r2SCAN+D3(BJ) predicts that a sheet of N2S3Cl2 (P21) (1 layer) has a hole effective mass (harmonic mean over directions) of 1.706 m_0.

r2SCAN+rVV10 gives the (100) LaCoAl surface (Pbcm) (t_film = 5.6 Å) a mean density of states in a window of roughly ±0.2 eV centred on E_F of 0.737 states/eV per atom.

DFT-PBEsol gives Hg substituting for Zn in Sr5Mg4Zn (P4/mmm) (1 in 4) a ΔE_sub of -0.92 eV.

WC predicts that the (001) BaNCOI surface (Pnma) (t_film = 17.7 Å) has an E_vac − E_VBM of 5.72 eV.

DFT-PBEsol predicts that a substitutional Si impurity at the Ru site (Si_Ru) in RuB₂ (Pmmn) (site fraction 1/8) has a ΔE_sub of 2.76 eV.

DFT-HSE06 predicts that the neutral B interstitial (Bᵢ) in TaMo₂RuGe₈ (Pm) (supercell size: 24 atoms, reference: pure elements) (remark: doubtful: it includes the strain energy of another functional's geometry) has an E_form of 2.10 eV.

DFT-PBEsol gives the (110) surface of LaYNiCu (F-43m) (9.8 Å film) a work function φ of 2.87 eV.

DFT-PBEsol predicts that a neutral Na-on-In antisite defect (Na_In) (site 2 of 2) in Na₂In₂GeSe₆ (Cc) (supercell size: 44 atoms, reference: pure elements) has an E_form of 2.03 eV.

DFT-PBEsol gives the (100) surface of YTi2Rh2 (I4/mmm) (4.2 Å film) a calculated VBM–CBM gap of 0.00 eV.

PET-MAD-S 1.6 (machine-learned potential) gives SrMgPd2 (R-3m) a C44 of 19.75 GPa, a ν (Hill average) of 0.280, a longitudinal sound velocity v_l (polycrystalline) of 3.754 km/s, a polycrystalline transverse sound velocity of 2.075 km/s and a θ_D from elastic constants of 242.0 K.

DFT-r2SCAN gives Sr3Ga8 (C2/m) a mean density of states in a window of roughly ±0.4 eV centred on E_F of 0.343 states/eV per atom.

DFT-r2SCAN predicts that Li₂TeF₆ (P312) has an electron effective mass of 1.54 m_0.

DFT-HSE06 predicts that Hf substituting for La in La2Zn4GaAl3 (C222) (1 in 6) (remark: doubtful) has a ΔE_sub of 2.40 eV.

DFT-r2SCAN gives U₂Ir₂In (P4/mbm) (remark: doubtful) a volume of 21.2 Å³ per atom.

DFT-r2SCAN predicts that the (100) melilite-type Be₂Y₂SiO₇ surface (t_film = 3.6 Å) has an E_vac − E_VBM of 6.26 eV.

DFT-PBEsol gives a neutral Ni monovacancy (V_Ni) (site 5 of 6) in ordered PtNi₃Ge₁.₅Si₂.₅ (Pm) (calculated in a cell of 32 atoms) a mean density of states in a window of roughly ±0.4 eV centred on E_F of 0.313 states/eV per atom.